r2SCAN meta-GGA run on Zr2Ge3 (space group Pmmn) finished: mass density = 7.18 g/cc, E_hull (compound itself excluded from the hull) = 8 meV atom⁻¹, E_coh = 5.32 eV per atom, total DOS at the Fermi energy = 0.30 per eV per atom
r2SCAN+rVV10 run on AuCuNiSe (space group Pm) finished: mass density = 10.99 g/cc, E_hull (compound itself excluded from the hull) = 118 meV atom⁻¹, E_coh = 3.98 eV per atom, total DOS at the Fermi energy = 0.39 per eV per atom
r2SCAN meta-GGA run on WHf6Sb2 (space group P-62m) finished: mass density = 12.89 g/cc, E_hull (compound itself excluded from the hull) = 83 meV atom⁻¹, E_coh = 6.02 eV per atom, total DOS at the Fermi energy = 0.61 per eV per atom
r2SCAN meta-GGA run on Y6O10 (space group C2/m) finished: mass density = 5.41 g/cc, E_hull (compound itself excluded from the hull) = 58 meV atom⁻¹, E_coh = 6.89 eV per atom
DFT (PBEsol) run on Al9Pd3Sm (space group R32) finished: mass density = 5.20 g/cc, E_hull (compound itself excluded from the hull) = 3 meV atom⁻¹, total DOS at the Fermi energy = 0.17 per eV per atom
r2SCAN meta-GGA run on Al3NiSiN5 (space group Pbam) finished: mass density = 3.78 g/cc, E_hull (compound itself excluded from the hull) = 136 meV atom⁻¹, E_coh = 5.55 eV per atom, total DOS at the Fermi energy = 0.06 per eV per atom
r2SCAN meta-GGA run on Pd8Si (space group C2/m) finished: mass density = 11.00 g/cc, E_hull (compound itself excluded from the hull) = 2 meV atom⁻¹, E_coh = 4.44 eV per atom, total DOS at the Fermi energy = 0.85 per eV per atom
r2SCAN meta-GGA run on GaCoB (space group Pmma) finished: mass density = 7.03 g/cc, E_hull (compound itself excluded from the hull) = 81 meV atom⁻¹, E_coh = 4.72 eV per atom, total DOS at the Fermi energy = 0.33 per eV per atom